First-principles data

At the TASK on r2SCAN geometries level, anatase TiO₂ (I41/amd) with a 1.56% Ce fraction on the Ti sublattice (4.6×10²⁰ cm⁻³) (periodic array of neutral dopants, at the undoped r2SCAN lattice, no spin-orbit coupling) (remark: not checked against measurements) shows a change in energy with doping of the lowest level arising from valence band edge splitting of -0.106 eV, a lowest-sublevel spectral weight of the split valence band edge E_v of 9 %, a doping-induced shift of the second-lowest sublevel of the split valence band edge of 0.010 eV and a spectral weight of the second-lowest sublevel of the split valence band edge of 87 %.